Q: What does r²SCAN on HSE06 geometries give for Al on Si's site next to interstitial Cr in diamond cubic Si [Fd-3m] (charge 0, spin 5/2, about C3v symmetry, nucleus: Si with 4 Si at 2.36 Å, 4.53 Å from the atom with the most spin, mean of 3 alike) (remark: the isotropic part lacks core polarization)?
A: The isotropic ²⁹Si hyperfine coupling a is -3.42 MHz and the axial ²⁹Si hyperfine coupling b (A∥ = a + 2b) is -0.16 MHz.